Computed values

| Crystal | Space group | Method | Result | observed |
|---|---|---|---|---|
| HgSe2Zn | No. 31 | r2SCAN+rVV10 | elastic constant (C44) 27.8 GPa; elastic constant (C55) 28.9 GPa; elastic constant (C66) 10.6 GPa | - |
| CoNi4W | No. 12 | r²SCAN | elastic constant (C11) 436 GPa; elastic constant (C12) 175 GPa; elastic constant (C13) 141 GPa; elastic constant (C22) 455 GPa; elastic constant (C23) 131 GPa; elastic constant (C33) 443 GPa | - |
| AgInZr2 | No. 123 | r²SCAN | elastic constant (C11) 133 GPa; elastic constant (C12) 84.5 GPa; elastic constant (C13) 94.9 GPa; elastic constant (C33) 140 GPa; elastic constant (C44) 69.0 GPa; elastic constant (C66) 38.8 GPa | - |
| MnO12Sr4Ti3 | No. 229 | r2SCAN+U | elastic constant (C11) 352 GPa; elastic constant (C12) 107 GPa; elastic constant (C44) 126 GPa | - |
| Cu2MgSiTeSe3 | Cm | r²SCAN | elastic constant (C46) -0.7 GPa | - |
| BrIn5Se5 | No. 31 | r2SCAN+rVV10 | elastic constant (C44) 15.6 GPa; elastic constant (C55) 25.1 GPa; elastic constant (C66) 20.7 GPa | - |
| Y3Si5 | Fdd2 | r²SCAN | elastic constant (C11) 184 GPa; elastic constant (C12) 32.2 GPa; elastic constant (C13) 44.2 GPa; elastic constant (C22) 183 GPa; elastic constant (C23) 48.9 GPa; elastic constant (C33) 170 GPa | - |
| body-centered cubic sodium | - | r²SCAN | elastic constant (C11) 8.8 GPa; elastic constant (C12) 7.2 GPa; elastic constant (C44) 6.4 GPa | C11 7.4 GPa (single crystal, 293 K), C12 6.24 GPa (300 K), C44 4.19 GPa (single crystal, 299 K, low reliability) |
| Mg3Sc4Sn | No. 166 | r²SCAN | elastic constant (C11) 124 GPa; elastic constant (C12) 35.5 GPa; elastic constant (C13) 16.5 GPa; elastic constant (C33) 144 GPa; elastic constant (C44) 28.6 GPa; elastic constant (C14) -25.9 GPa | - |
| C8H12ClN3O | No. 2 | r2SCAN+rVV10 | elastic constant (C11) 20.4 GPa; elastic constant (C12) 11.6 GPa; elastic constant (C13) 18.2 GPa; elastic constant (C22) 30.3 GPa; elastic constant (C23) 16.5 GPa; elastic constant (C33) 29.2 GPa | - |
| CrFeGeRu | No. 216 | r²SCAN | elastic constant (C11) 343 GPa; elastic constant (C12) 143 GPa; elastic constant (C44) 147 GPa | - |
| GaMn | No. 12 | r²SCAN | elastic constant (C44) 78.0 GPa; elastic constant (C55) 32.8 GPa; elastic constant (C66) 59.2 GPa; elastic constant (C15) 2.2 GPa; elastic constant (C25) -19.2 GPa; elastic constant (C35) 23.2 GPa | - |